Simulation summary

Zn4STe3 [Pmm2] was studied in DFT-PBEsol (remark: doubtful), where its static εr equals 11.4. Within DFT-r2SCAN, V2HfSrO8 [C2/m] (+1.5% uniaxial deformation along [001], cell otherwise fixed) is found to have a static εr of 14.2. Within DFT-PBEsol, RbKBr2F2 [Cmcm] (+3% biaxial strain in the (100) plane, other dimensions held) is found to have a static εr of 14.1. Within DFT-PBEsol, HgRb4Sb2 [R-3m] (remark: doubtful) is found to have a static εr of 8.6. Within DFT-r2SCAN, PbNa2Br4 [Cmmm] is found to have a static εr of 9.5. K2HfBr6 [C2/m] (on the lattice of Tl2HfBr6) was studied in DFT-PBEsol, where its static εr equals 8.9. Within DFT-PBEsol, LaBiO4 [C2/c] (remark: doubtful) is found to have a static εr of 18.0. BaHSBr [P63mc] (in the BaHSI lattice) was studied in r2SCAN+D3(BJ)-ATM, where its static εr equals 8.1.